DFT results

When the reaction Mo(cht)(CO)2* + H2 → MoH(cht)(CO)2* + H* (with that H on an atom that held the fragment, with further changes of bonds) on a-HfO2:OH (6.7 per nm²) with Mo(cht)(CO)2* from the Mo(cht)(CO)3 → Mo(cht)(CO)2* + CO step (lateral cell area: 1.19 nm²) is calculated with HSE06-D3(BJ)//r²SCAN+rVV10 (remark: not checked against measurements; one patch of a glass that a learned potential made; other bonds change too; the precursor's own reaction is doubtful; the reference surface relaxed to a lower form; the saddle may be that of another motion; the surface rearranged as it relaxed), the activation barrier (from the adsorbed state) is 0.90 eV and the transition-state energy (relative to the separated reactants) is 0.78 eV.
We ran rev-vdW-DF2//r²SCAN+rVV10 on the reaction [C4H6O2]H* + RuO4 → [C4H6O2]ORuO2(OH)* at a full inhibitor layer of butanoic acid (bound by nPrCOOH → C4H7O2* + ½ H2; 5.6 per nm²) on TiN (100), bare (lateral cell area: 1.78 nm²) (remark: not checked against measurements; an unconfirmed saddle; its electronic state is in doubt; the adsorbed precursor is ionized, so this holds only at about one per cell) and found that its activation barrier (from the adsorbed state) is 1.48 eV.